DFT results

## α-cristobalite SiO₂(101) surface with 4.9 single silanol groups per nm², band of the skeletal bend at C bonded to Mo and O (mixed with the skeletal bend at Mo bonded to five C and O; torsion of OH bonded to Si; the 4th highest in wavenumber of 4 such; one mode per cell) at the reacting site after the step Mo(CO)6 → Mo(CO)5* + CO, in-plane cell area of 1.6 nm²
DFT-PBEsol results
remark: such values missed their lab check in r2SCAN+rVV10; the product may have lower forms; less sure, as it couples to atoms that were held
harmonic wavenumber: 336 1/cm